Calculated properties

1. 3C-SiC (F-43m), vanadium (V, which isn't a vacancy) on Si's site, net spin 1 μB at charge 0 and 2 μB at charge -1: HISS + one-dimensional multiphonon theory with HSE06 coupling (remark: other routes probably dominate; depends on where the coupling is taken; such values missed their lab check badly, and real capture can be far faster) direct multiphonon capture cross-section at 300 K (electron capture at charge 0) 7.5e-21 cm²
2. W(NtBu)2(NMe2)2 adsorbed on a free monolayer of MoS2, with one top S in 16 missing, coverage 0.72 per nm², intact: HSE06-D3//r2SCAN+rVV10 (remark: not checked against measurements; the gap nearly closes, so it's sensitive to the cell and method) adsorption energy (negative if bound) -1.28 eV
3. OH/GaN(0001), H on 3/4 of the outermost Ga atoms, coverage 0.95 per nm², intact: HSE06-D3//r2SCAN+rVV10 (remark: not checked against measurements; the program warned about an electronic state; a self-trapped state could be lower; the gap nearly closes, so it's sensitive to the cell and method; the slab has an unscreened polarization field; at best metastable, as a reacted form is lower in r2SCAN+rVV10; a bond of the surface opens) adsorption energy (negative if bound) -1.24 eV
4. amorphous In-Ga-Zn-O (In:Ga:Zn = 3:2:1), In atom (bonded to 5 O; 3.97 Å from the defect) at interstitial H (charge -1; as a hydroxyl; nearest metals Ga at 2.4 Å, In at 2.8 Å, In at 3.0 Å, In at 3.2 Å and Ga at 3.2 Å): r2SCAN (remark: such values missed their lab check, which had only other elements; a learned potential made the glass; it may ionize in a larger cell; metals trap two of the electrons, and in HSE06 such forms are almost never as stable as charge +1; includes a lasting rearrangement of the glass) quadrupole coupling C_Q of ¹¹⁵In 222 MHz, field-gradient asymmetry η 0.72
5. gaseous Zn(NH2)2, name: diamidozinc: binary-encounter-Bethe (BEB) theory on G0W0 levels//ωB97X-D3(BJ) (remark: not checked against measurements) total electron-impact ionization cross section at 70 eV 8.41 Å², total electron-impact ionization cross section at 100 eV 8.52 Å², total electron-impact ionization cross section at 200 eV 7.42 Å², total electron-impact ionization cross section at 500 eV 4.86 Å², total electron-impact ionization cross section at 1000 eV 3.12 Å²
6. vacuum-separated Hf$_{0.5}$Zr$_{0.5}$O$_2$ (001) slab containing 6 cation layers and constructed from the monoclinic structure (space group P21/c), Hf and Zr in alternate planes, 2×1 cell, bare, doped with 1 Mg for Hf and 1 O vacancy per 53 Å² cell, dopants in the second cation layer at the face with the lower vacuum level before doping: LDA on r2SCAN+rVV10 geometries (remark: the same calculation in r2SCAN+rVV10 missed its lab check) segregation energy from the film's middle (negative if favorable) -0.640 eV per Mg
7. H_i near the a-HfO$_2$/1L-WSe$_2$ interface, 0.3 Å into the monolayer WSe2 from interface 2, bonded to 1 O at charge +1, bonded to 1 Se at charge -1: HSE06+D3(BJ) (remark: one site in one model) net spin moment (charge state -1) 0.00 μB, length of the H atom's shortest bond, to Se (charge state -1) 1.578 Å, intrinsic atomic orbital (IAO) charge of the H atom (charge state -1) -0.09 e
8. NF$_3$ adsorbate on chlorinated P2_1/c HfO$_2$($\bar{1}$11), 2.3 terminal and 6.9 bridging Cl nm⁻², coverage 0.76 per nm², intact: r2SCAN+rVV10 shortest nonbonded distance from adsorbate N to surface Hf 3.97 Å, largest change in F-N bond length on adsorption -0.006 Å